Computed values

Formula & Space group & System & Theory & Remark & Result \\
\hline
BaAgBi & P6̄m2, No. 187 & neutral Kr in an interstitial position (Krᵢ), supercell size: 24 atoms & OFR2 & - & density of states N(E) averaged over approximately EF ± 0.4 eV 0.212 states/eV per atom \\
Sc₂IrCrO₈ & Cmmm, No. 65 & neutral Ir antisite on the Sc site (Ir_{Sc}), supercell size: 24 atoms & DFT-r2SCAN & - & density of states N(E) averaged over approximately EF ± 0.4 eV 0.325 states/eV per atom; spin polarization near the Fermi level 41.46 %; net spin magnetisation per cell 3.991 μB; maximum atom-resolved spin moment 1.881 μB \\
o-MAX TiMo₂AlC₂ & - & Re atom occupying a Mo lattice site (Re_{Mo}), on 1 of 16 sublattice sites & SOGGA & - & density of states N(E) averaged over approximately EF ± 0.4 eV 0.445 states/eV per atom \\
Ca4AgPd3Zn2 & C2 & - & DFT-PBEsol & - & density of states N(E) averaged over approximately EF ± 0.4 eV 0.443 states/eV per atom; formation energy referenced to the Immm phases of Ca₂Pd₂Zn and Ca₂Ag₂Zn 0.177 meV atom⁻¹ \\
ordered Ba₀.₅Sr₀.₅PtSn₃ & Amm2, No. 38 & - & DFT-r2SCAN & - & density of states N(E) averaged over approximately EF ± 0.4 eV 0.351 states/eV per atom; arithmetic mean of the Voigt and Reuss shear moduli 24.95 GPa; polycrystalline Young's modulus (Hill) 66.82 GPa; formation energy referenced to the I4mm phases of BaPtSn₃ and SrPtSn₃ 0.827 meV atom⁻¹; Poisson's ratio (Hill) 0.339; speed of sound (longitudinal, polycrystalline) 3.525 km s⁻¹ \\
CuGa2Te4 & P-42m & - & BEEF-vdW & - & density of states N(E) averaged over approximately EF ± 0.4 eV 0.444 states/eV per atom \\
Ta₂Se & P4/nmm, No. 129 & Au atom occupying a Ta lattice site (Au_{Ta}) (14-fold site), on 1 of 16 sublattice sites & DFT-PBEsol & - & density of states N(E) averaged over approximately EF ± 0.4 eV 0.627 states/eV per atom \\
Mo8P5 & Pm & - & DFT-r2SCAN & - & density of states N(E) averaged over approximately EF ± 0.4 eV 0.527 states/eV per atom \\
BaCu₆As₂ & P4/mmm, No. 123 & Ge atom occupying an As lattice site (Ge_{As}), doped with 12.5% germanium & DFT-r2SCAN & - & density of states N(E) averaged over approximately EF ± 0.4 eV 0.295 states/eV per atom \\
Pd₆CuGa & P4/mmm, No. 123 & neutral missing Cu atom (V_{Cu}), supercell size: 32 atoms & DFT-HSE06 & - & density of states N(E) averaged over approximately EF ± 0.4 eV 0.691 states/eV per atom \\
CoAgCu₆ & P4/mmm, No. 123 & Fe atom occupying a Co lattice site (Fe_{Co}), on 1 of 4 sublattice sites & DFT-PBEsol & - & density of states N(E) averaged over approximately EF ± 0.4 eV 0.690 states/eV per atom; spin polarization near the Fermi level -55.37 %; net spin magnetisation per cell 5.937 μB; maximum atom-resolved spin moment 2.712 μB \\
CuSbSnS₄ & Imma, No. 74 & Pb atom occupying a Sn lattice site (Pb_{Sn}), on 1 of 4 sublattice sites & DFT-PBEsol & - & density of states N(E) averaged over approximately EF ± 0.4 eV 0.320 states/eV per atom \\
MgSc2Al9 & P4/mmm & neutral Al-on-Sc antisite, 48-atom cell & DFT-r2SCAN & - & density of states N(E) averaged over approximately EF ± 0.4 eV 0.352 states/eV per atom \\
Zr₃TiMoC₅ & Cm, No. 8 & neutral missing C atom (V_{C}) (site 2 of 5), supercell size: 30 atoms & HSEsol & - & density of states N(E) averaged over approximately EF ± 0.4 eV 0.252 states/eV per atom \\
Ba3LaAu4 & P4/mmm & neutral La-on-Ba antisite (8-fold site), 32-atom cell & MS1 & - & density of states N(E) averaged over approximately EF ± 0.4 eV 0.731 states/eV per atom \\
Y₂PtZn₃ & Pmm2, No. 25 & - & HISS & - & density of states N(E) averaged over approximately EF ± 0.4 eV 0.490 states/eV per atom \\
Y2SbTe & P4/mmm & As substituting for Sb, 1 in 8 & DFT-PBEsol & doubtful & density of states N(E) averaged over approximately EF ± 0.4 eV 0.356 states/eV per atom \\
AlTi3C & Pm-3m, No. 221 & aluminum-site bismuth, 1 in 8 & DFT-PBEsol & - & density of states N(E) averaged over approximately EF ± 0.4 eV 0.744 states/eV per atom \\
Ba₅Au₂Ga & Fmmm, No. 69 & Ag atom occupying an Au lattice site (Ag_{Au}), on 1 of 8 sublattice sites & vdW-DF-C09 & - & density of states N(E) averaged over approximately EF ± 0.4 eV 0.945 states/eV per atom \\
Ca₂ScPt₄Si₃ & C222, No. 21 & neutral missing Ca atom (V_{Ca}), supercell size: 30 atoms & DFT-HSE06 & doubtful: the average over energy may be far from the value at the Fermi level itself, and can even change the other way & density of states N(E) averaged over approximately EF ± 0.4 eV 0.427 states/eV per atom \\
Pt₄Co & I4/m, No. 87 & - & TASK & - & density of states N(E) averaged over approximately EF ± 0.4 eV 1.006 states/eV per atom; spin polarization near the Fermi level -44.17 %; maximum atom-resolved spin moment 2.334 μB \\
Rh₃Pd & I4/mmm, No. 139 & - & MGGAC & - & density of states N(E) averaged over approximately EF ± 0.4 eV 1.443 states/eV per atom \\
alpha-Ti & - & - & rev-vdW-DF2 & - & density of states N(E) averaged over approximately EF ± 0.4 eV 1.380 states/eV per atom \\
Zr₆FeSi₂ & P31m, No. 157 & Zn atom occupying a Si lattice site (Zn_{Si}), on 1 of 6 sublattice sites & DFT-HSE06 & - & density of states N(E) averaged over approximately EF ± 0.4 eV 0.770 states/eV per atom \\
MoN & P6₃/mmc, No. 194 & Pb atom occupying a Mo lattice site (Pb_{Mo}) (site 2 of 2), on 1 of 16 sublattice sites & DFT-PBEsol & - & density of states N(E) averaged over approximately EF ± 0.4 eV 0.458 states/eV per atom \\
Ca₂Rh₃Al & R3̄m, No. 166 & neutral missing Al atom (V_{Al}), supercell size: 24 atoms & r2SCAN+SOC & - & density of states N(E) averaged over approximately EF ± 0.4 eV 0.652 states/eV per atom \\
Ti₂Sn₆S₂AsSe₁₃ & Cm, No. 8 & - & BEEF-vdW & - & density of states N(E) averaged over approximately EF ± 0.4 eV 0.307 states/eV per atom \\
MgIrP & P6̄2m, No. 189 & As atom occupying a P lattice site (As_{P}) (next to 3 Ir and 6 Mg), doped with 16.7% arsenic & SCAN & - & density of states N(E) averaged over approximately EF ± 0.4 eV 0.234 states/eV per atom \\
Ca₂Ni₆GeC & R3̄m, No. 166 & Ag atom occupying a Ni lattice site (Ag_{Ni}), on 1 of 24 sublattice sites & v2-sregTM & - & density of states N(E) averaged over approximately EF ± 0.4 eV 0.529 states/eV per atom \\
Ag₃Br₂Cl₂ & P1̄, No. 2 & S atom occupying a Br lattice site (S_{Br}), on 1 of 10 sublattice sites & BEEF-vdW & - & density of states N(E) averaged over approximately EF ± 0.4 eV 0.507 states/eV per atom \\
TaW₃S₇Te & P1, No. 1 & neutral missing S atom (V_{S}) (site 4 of 7), supercell size: 24 atoms & rVV10 & doubtful: it relaxed to a cell whose proportions differ from the given one's by over 8% & density of states N(E) averaged over approximately EF ± 0.4 eV 0.212 states/eV per atom \\
Mn₂ZnGa & P4/mmm, No. 123 & Sn atom occupying a Ga lattice site (Sn_{Ga}), on 1 of 8 sublattice sites & DFT-PBEsol & - & density of states N(E) averaged over approximately EF ± 0.4 eV 0.570 states/eV per atom; spin polarization near the Fermi level -29.03 %; net spin magnetisation per cell 41.52 μB; maximum atom-resolved spin moment 2.654 μB \\